Relaxed structures from a DFT study of GaAlAs2 (P-4m2) with Mg on 3.12% of the Al sites (3.4×10²⁰ cm⁻³); ordered alloy, periodic array of neutral dopants, at the undoped r2SCAN lattice

They can include metastable forms, forms that only their symmetry keeps from distorting, and reference structures, such as a clean host or a free molecule. Many lattices were held, and may come from another functional.

A doped cell (31 Al, 64 As, 32 Ga and 1 Mg atoms), relaxed in r2SCAN on the undoped crystal's lattice:
128
Lattice="8.0284 8.0284 11.3381 8.0284 -8.0284 -11.3381 -8.0284 8.0284 -11.3381" pbc="T T T"
As 2.007 -0.069 -18.382
Ga 4.012 -4.013 -17.007
Ga 3.999 -0.02 -17.002
As 4.021 -2.017 -15.572
As 0.001 2.007 -15.592
As 4.013 2.007 -15.592
Al -2.002 2.007 -14.177
Al 2.007 2.007 -14.18
Al 6.016 2.007 -14.177
As 6.011 -4.007 -12.773
As 2.007 0.001 -12.761
As 6.023 0.002 -12.76
As -2.009 4.013 -12.76
As 2.007 4.014 -12.761
As 6.023 4.013 -12.76
Ga 4.015 -4.016 -11.338
Ga 8.008 -4.03 -11.344
Ga 4.015 -0.002 -11.34
Ga 8.028 -0.007 -11.333
Ga -4.014 4.021 -11.333
Ga -0.001 4.016 -11.34
Ga 4.015 4.016 -11.34
Ga 8.028 4.021 -11.333
As 7.959 -6.021 -9.963
As 4.016 -2.008 -9.915
As 8.033 -2.016 -9.916
As 0 2.007 -9.917
As 4.015 2.007 -9.917
As 8.027 2.007 -9.918
As -4.018 6.03 -9.916
As -0.001 6.022 -9.915
As 4.016 6.022 -9.915
As 8.033 6.03 -9.916
Al 2.007 -2.008 -8.505
Al 6.027 -2.012 -8.504
Al 10.035 -2.001 -8.482
Al -2.008 2.007 -8.502
Al 2.007 2.007 -8.504
Al 6.022 2.007 -8.502
Al -2.012 6.027 -8.504
Al 2.007 6.022 -8.505
Al 6.027 6.027 -8.504
Al 10.035 6.015 -8.482
Al 2.007 10.035 -8.501
As 6.03 -4.018 -7.091
As 2.007 0 -7.091
As 6.022 -0.001 -7.092
As 10.035 0.016 -7.092
As -2.008 4.016 -7.092
As 2.007 4.015 -7.091
As 6.022 4.016 -7.092
As 10.035 3.998 -7.092
As -2.016 8.033 -7.091
As 2.007 8.027 -7.089
As 6.03 8.033 -7.091
As 10.035 -3.945 -7.044
Ga 4.021 -4.014 -5.674
Ga 8.044 -3.994 -5.663
Ga 12.027 -3.994 -5.663
Ga 4.016 -0.001 -5.668
Ga 8.031 -0.001 -5.669
Ga 12.04 -0.001 -5.669
Ga -0.002 4.015 -5.668
Ga 4.016 4.015 -5.668
Ga 8.031 4.015 -5.669
Ga -0.007 8.028 -5.674
Ga 4.021 8.028 -5.674
Ga 8.044 8.008 -5.663
As 4.013 -2.009 -4.247
As 8.021 -1.997 -4.234
As 12.05 -1.997 -4.234
As 0.001 2.007 -4.246
As 4.014 2.007 -4.246
As 8.029 2.007 -4.249
As 12.042 2.007 -4.249
As 0.002 6.023 -4.247
As 4.013 6.023 -4.247
As 8.021 6.011 -4.234
As -0.001 10.036 -4.249
As 4.015 10.036 -4.249
Al 2.007 -2.002 -2.83
Al 6.02 -2.008 -2.835
Al 10.035 -2.005 -2.833
Al 2.007 2.007 -2.827
Al 6.024 2.007 -2.836
Al 10.035 2.007 -2.835
Al -2.006 6.023 -2.835
Al 2.007 6.016 -2.83
Al 6.02 6.023 -2.835
Al 10.035 6.019 -2.833
Al 2.007 10.035 -2.835
As 2.007 0.001 -1.415
As 6.031 -0.007 -1.435
As 10.035 0.001 -1.42
As 14.04 -0.007 -1.435
As 2.007 4.013 -1.415
As 6.031 4.021 -1.435
As 10.036 4.014 -1.42
As 2.007 8.028 -1.42
As 6.019 8.03 -1.422
As 2.007 12.043 -1.42
Ga 4.035 0.016 -0.006
Ga 8.028 0.002 0
Ga 12.043 0.002 0
Ga 16.036 0.016 -0.006
Ga 4.035 3.999 -0.006
Ga 8.028 4.012 0
Ga 4.014 8.021 0.005
Ga 8.028 8.027 -0.001
As 4.083 2.007 1.375
As 8.044 2.007 1.423
As 12.027 2.007 1.423
As 4.01 6.013 1.422
As 8.027 6.02 1.423
As 4.015 10.036 1.42
Mg 2.007 2.007 2.835
Al 6.028 2.007 2.813
Al 14.043 2.007 2.813
Al 6.016 6.016 2.835
Al 2.007 10.035 2.832
As 6.013 4.01 4.247
As 10.035 4.015 4.249
As 6.02 8.027 4.246
Ga 8.021 4.014 5.664
Ga 8.027 8.028 5.671
As 8.03 6.019 7.091
Al 6.023 6.02 8.504
Al 6.019 10.036 8.502
